DFT results

1. ordered Mg0.5Zn0.5Pd (I4/mmm), neutral missing Mg atom, 32-atom cell, chemical potentials of the pure elements: HSE06 (remark: doubtful: it includes the strain energy of another functional's geometry) formation enthalpy 2.19 eV
2. Cu1 Ni3 O1 (Pm-3m), neutral Ni-on-Cu antisite, 40-atom simulation cell: MS1 (remark: doubtful) total magnetization of the cell 6.966 μ_B